Calculated properties

Formula	Space group	Functional	Result
LiNbO3	C2/c	r2SCAN	C44 7.6 GPa; C55 25.7 GPa; C66 47.5 GPa; C15 -18.4 GPa; C25 -0.2 GPa; C35 -12.8 GPa
Ca3Pt8Au	R3m, #160	r2SCAN	imaginary dielectric function ε2 (interband only) at 0.5 eV 69; imaginary dielectric function ε2 (interband only) at 0.75 eV 54; imaginary dielectric function ε2 (interband only) at 1 eV 32; imaginary dielectric function ε2 (interband only) at 1.25 eV 37; imaginary dielectric function ε2 (interband only) at 1.5 eV 30; imaginary dielectric function ε2 (interband only) at 2 eV 19